When a (11-20) slab of Mg<sub>2</sub>Pb<sub>3</sub>S<sub>4</sub>Se (No. 166) (4.0 Å film) is calculated with DFT-PBEsol, the surface energy is 0.28 J/m2.
We ran DFT-r2SCAN on carbon replacing oxygen (C<sub>O</sub>) in BiLa<sub>3</sub>O (No. 166) (1 in 7) and found that its lattice constant a is 7.209 Å, its lattice constant c is 8.799 Å, its mean distance from the doped site to its 6 nearest neighbours is 2.550 Å and its change in volume per atom is 1.214 %.
When Hg<sub>2</sub>Mg<sub>3</sub>Te<sub>6</sub>Zn (No. 156) is calculated with DFT-HSE06, the calculated widest gap near the Fermi level is 1.003 eV and the calculated gap between filled and empty levels is 1.003 eV.
We ran PBEsol+D3 on Cd<sub>5</sub>SeTe<sub>4</sub> (No. 119) and found that its hole mass (harmonic mean over directions) is 0.144 m_e.
We ran DFT-r2SCAN on a (110) slab of AuMgSr<sub>2</sub> (No. 123) (16.1 Å film) and found that its surface energy is 0.51 J/m2.
When neutral interstitial hydrogen (H<sub>i</sub>) in AlIn<sub>3</sub>P<sub>3</sub>Sb (No. 8) (32-atom cell, from the pure elements) is calculated with r²SCAN+rVV10 (remark: doubtful), the formation energy is 1.52 eV.
We ran DFT-PBEsol on nitrogen replacing oxygen (N<sub>O</sub>) (site 1 of 2) in Ca<sub>2</sub>Na<sub>3</sub>O<sub>6</sub>Ta (No. 70) (1 in 12) and found that its substitution energy is 5.58 eV.
When a neutral vacant nickel site (Va<sub>Ni</sub>) in NiRuScSi<sub>2</sub> (No. 119) (25-atom cell) is calculated with DFT-r2SCAN, the density of states within about 0.4 eV of the Fermi level is 0.485 states/eV per atom.
We ran DFT-r2SCAN on a (001) slab of Ca<sub>2</sub>N<sub>5</sub>W<sub>2</sub> (No. 12) (11.4 Å film) and found that its mean distance to the nearest neighbour is 1.978 Å, its distance between the film's outermost nuclei is 10.27 Å and its shortest distance between two atoms is 1.761 Å.
When a (11-20) slab of cobalt aluminide (CoAl) (No. 156) (4.0 Å film) is calculated with DFT-PBEsol, the net magnetic moment is 0.59 μB/atom.
When a neutral Sn vacancy in Yb2SnGe2 (P4/mbm) (30-atom cell) is calculated with HISS (remark: doubtful), the density of states within about 0.4 eV of the Fermi level is 0.330 states/eV per atom.
When Mo2As3 (P21/m) is calculated with DFT (LDA) (remark: doubtful: it includes the strain energy of another functional's geometry), the formation energy is -0.22 eV/atom.
When gallium replacing germanium (Ga<sub>Ge</sub>) (site 2 of 2) in AuGe<sub>3</sub>Sr<sub>2</sub> (No. 69) (1 in 12) is calculated with DFT-PBEsol, the substitution energy is 0.02 eV.
We ran DFT-r2SCAN on a neutral carbon antisite on the aluminum site (C<sub>Al</sub>) (next to 6 Al and 6 Hf) in Al<sub>2</sub>C<sub>2</sub>Hf<sub>3</sub>Nb (No. 156) (32-atom cell) and found that its mean outward shift of the defect site's first shell of neighbours is -0.017 Å and its largest shift of a host atom is 0.257 Å.
When Ca substituting for Mg in MgFeBi2O6 (R3) (1 in 4) is calculated with DFT-PBEsol, the density of states within about 0.4 eV of the Fermi level is 0.246 states/eV per atom, the spin polarisation near the Fermi level is -55.44 %, the net spin moment of the cell is 14 μB and the largest spin moment on one atom is 2.879 μB.
When K2OsBr6 (Fm-3m) is calculated with DFT-r2SCAN, the reflectance at 589 nm is 11.31 %, the refractive index at 589 nm is 1.812, the extinction coefficient at 589 nm is 0.514, the refractive index at 193 nm is 1.751 and the extinction coefficient at 193 nm is 0.739.
When AlCd<sub>2</sub>LiSe<sub>4</sub> (No. 82) is calculated with DFT-HSE06, the calculated widest gap near the Fermi level is 2.722 eV and the calculated gap between filled and empty levels is 2.722 eV.
When the (100) surface of CoNbGe2 (P4/nmm) (5.5 Å film) is calculated with DFT-HSE06, the calculated band gap is 0.00 eV.
We ran AM05 on Co<sub>2</sub>CuPt<sub>3</sub> (No. 123) and found that its net magnetic moment is 0.80 μB/atom.
We ran vdW-DF-cx on a (110) slab of Mo<sub>5</sub>V<sub>4</sub> (No. 139) (12.9 Å film) (remark: doubtful: it includes the strain energy of another functional's geometry) and found that its surface energy is 3.22 J/m2.
When the (101) surface of MgZrN2 (I41/amd) (4.0 Å film) is calculated with DFT-r2SCAN, the electron affinity is 2.23 eV.
When a (110) slab of HfRuSc<sub>4</sub> (No. 123) (6.8 Å film) is calculated with DFT-PBEsol, the work function is 3.57 eV.
When platinum replacing copper (Pt<sub>Cu</sub>) in distrontium cuprate (Sr<sub>2</sub>CuO<sub>3</sub>) (No. 71) (1 in 5) is calculated with DFT-PBEsol, the density of states within about 0.4 eV of the Fermi level is 0.138 states/eV per atom.
When a two-dimensional structure of MoS<sub>3</sub>TeW (No. 8) (1 layer) is calculated with rev-vdW-DF2, the calculated band gap is 1.40 eV.